First-principles data

β-ZrF4 (100) surface, ligand transfer F* + GaCl3 → Cl* + GaFCl2, which hands Cl to a top Zr atom (originally bonded to 6 F), 1.54 nm² cell by r²SCAN+rVV10 → Cl-Zr separation at the saddle point (bond formed in the reaction) 2.46 Å, Ga-F separation at the saddle point (bond formed in the reaction) 1.89 Å, r(Ga-Cl) at the TS, bond broken 2.68 Å, r(F-Zr) at the TS, bond broken 2.15 Å, ν_imag of the transition state (lower bound) 67 cm-1